{"compound": "bare Co(0001)", "system": "ordered monolayer of the thiol C8H18S (R-SH → RS* + ½ H2, R = octyl), 4.76 molecules per nm², 1 per cell", "method": "r2SCAN+rVV10 on rev-vdW-DF2 geometries", "remark": "not checked against measurements; uncertain by about 0.2 μB", "change in the ferromagnetic slab's spin magnetic moment on monolayer formation [μB per molecule]": 0.0}